When cubic GaLi₃ (space group Fm3̄m, cubic) (ε_biax = -1.2% in the (110) plane) is calculated with r2SCAN, the lowest Γ-point phonon frequency excluding acoustic modes (imaginary reported as negative) is 205.3 1/cm.
We ran PBEsol on tetragonal PPt₅Zn (space group P4/mmm, tetragonal) and found that its lowest Γ-point phonon frequency excluding acoustic modes (imaginary reported as negative) is 63.78 1/cm.
We ran HSE06 on tetragonal Si₄SrY (space group I4̄m2, tetragonal) (fixed SrYAl₄ cell) (remark: without LO-TO splitting) and found that its highest phonon wavenumber at q = 0 (without LO–TO splitting) is 398 1/cm.
We ran AM05 on Ca2AuNi2 (space group Immm) and found that its ΔH_f is -0.31 eV/atom.
We ran WC on rhombohedral BiCsF₆K₂ (space group R3, rhombohedral) (P = 1.5 GPa) and found that its computed band gap E_g is 4.89 eV.
When orthorhombic AgPtW₂ (space group Amm2, orthorhombic) is calculated with r2SCAN, the V/N is 15.8 A^3/atom.
We ran PBEsol on monoclinic ordered SrCaMgAs₀.₅P₁.₅ (space group Cm, monoclinic) (remark: doubtful) and found that its static k value is 17.0.
When cubic Cr₄TaTi (space group F4̄3m, cubic) (ε_biax = -2% in the (110) plane) is calculated with HSE03+SOC, the V/N is 13.0 A^3/atom.
We ran HSE06 on hexagonal InKO₂ (space group P6₃/mmc, hexagonal) and found that its computed band gap E_g is 3.72 eV.
When tetragonal AlCuHg₂Se₄ (space group I4̄2m, tetragonal) is calculated with MACE-MPA-0 (machine-learned potential) (remark: without LO-TO splitting), the highest phonon wavenumber at q = 0 (without LO–TO splitting) is 308 1/cm.
When tetragonal Al₂InMn (space group I4/mmm, tetragonal) is calculated with HSE06, the V/N is 18.3 A^3/atom.
When w-BN (space group P63mc) is calculated with r²SCAN+rVV10, the relative total energy (P63/mmc phase taken as zero) is 41.71 meV atom⁻¹.
When Ca2SF2 (space group P-3m1) (+4.5% shear strain between [0001] and [1-100]) is calculated with HSEsol (remark: without LO-TO splitting), the highest phonon wavenumber at q = 0 (without LO–TO splitting) is 340 1/cm.
When InB4Sb5 (space group Imm2) is calculated with SevenNet-0 (machine-learned potential), the arithmetic mean of the Voigt and Reuss shear moduli is 27.71 GPa, the Hill Young's modulus E_H is 75.12 GPa, the Poisson's ratio ν_H in the Hill approximation is 0.356, the Vickers hardness H_V from an empirical formula is 4.184 GPa, the v_L (polycrystal) is 4.501 km/s and the shear sound speed (polycrystalline) is 2.130 km/s.
We ran PBEsol on TiSi2C3 (space group P63mc) (+3% uniaxial strain along [0001], other dimensions held) and found that its computed minimum vertical band gap is 1.434 eV.
We ran PBEsol on rhombohedral As₂Be₃H₃SbSr₃ (space group R3, rhombohedral) and found that its static k value is 14.0.